calcium nitride (Ca3N2) [P63/mmc, #194] was studied in PBEsol, where its computed band gap equals 0.67 eV. Measurements on Ca3N2 (α, anti-bixbyite, Ia-3) find a band gap of 1.55 eV.
Within rVV10, TiPt2S2Se4 [P3m1, #156] ((0001) plane strained biaxially by -0.5%) is found to have a volume of 21.3 Å³ per atom.